Computed values

Au1 Mg1 (116) (I41/amd) / DFT (r2SCAN) / work function φ 3.97 eV
Co1 Ga2 Mn1 (110) (P4/mmm) / DFT (r2SCAN) / work function φ 4.64 eV
Li2 Mo3 N6 V1 (0001) (P6322) / DFT (r2SCAN) / work function φ 2.68 eV
YCrRu (Imma), (101) surface / DFT (r2SCAN) / work function φ 2.85 eV